First-principles data

[GGA-PBEsol] ZrPd2 [I4/mmm], neutral Pd vacancy, 27-atom cell: average outward relaxation of the first-neighbor shell around the defect = -0.012 Å, max. displacement of host atoms = 0.087 Å
[GGA-PBEsol] Zr2CrZn [P4/mmm]: density of states within about 0.4 eV of the Fermi energy = 1.108 states/eV per atom
[GGA-PBEsol] TiCu2Al4 [R3m], Sc substituting for Ti, 1 in 4: density of states within about 0.4 eV of the Fermi energy = 0.508 states/eV per atom
[GGA-PBEsol] SrCa5Zn6 [Cmmm], (010) surface, 7.8 Å film: computed band gap E_g = 0.00 eV
[TPSS] HfZrTiS6 [P3m1], P substituting for S (site 1 of 6), 1 in 24 (remark: doubtful): cell spin magnetic moment = 0.331 μ_B, maximum local spin moment = 0.050 μ_B
[r²SCAN] GdCo2B2, (101)-oriented film, about 10 Å thick (remark: doubtful): net magnetic moment μ = 1.40 μB per atom
[HSE06] Au5Cu2 [C2/c], (001) surface plane, 10.9 Å film (remark: doubtful: the cells may differ in a second way, such as a distortion that only some of them made, so their differences needn't come from the stated change): density of states within about 0.2 eV of the Fermi energy = 0.208 states/eV per atom
[PET-MAD-S 1.6 (machine-learned potential)] Zn2Cd3SeTe4 [P1]: cell volume per atom = 31.1 Å3/atom
[PET-OMat-S+D3(BJ) (machine-learned potential)] Cu2CdSiS2Se2 [Fmm2], chlorine dopant on a selenium site, 1 in 8: substitution energy E_sub = 0.33 eV
[r2SCAN+D4] KInP [C2/m], neutral phosphorus monovacancy, 36-atom cell, from the pure elements (remark: doubtful: it includes the strain energy of another functional's geometry): ΔE_f = 2.17 eV
[r²SCAN] Ti4TaCo5 [P4/mmm]: heat of formation = -0.39 eV atom⁻¹
[LDA] CaCrF5 [C2/c], bromine dopant on a fluorine site (site 2 of 3), 1 in 20 (remark: doubtful: it includes the strain energy of another functional's geometry): substitution energy E_sub = 3.17 eV
[LDA+SOC] CrCo3 [P63/mmc]: density of states within about 0.2 eV of the Fermi energy = 1.202 states/eV per atom, maximum local spin moment = 0.001 μ_B
[r2SCAN+rVV10] CrMoAs2 [Pmc21], (010) surface, 6.2 Å film: density of states within about 0.2 eV of the Fermi energy = 0.637 states/eV per atom
[LDA] Zn3S2Se [P21], boron dopant on a zinc site (site 2 of 3), 1 in 12 (remark: doubtful: it includes the strain energy of another functional's geometry): substitution energy E_sub = 3.17 eV
[HSEsol] In2BiSe4 [Imma]: density of states within about 0.4 eV of the Fermi energy = 0.221 states/eV per atom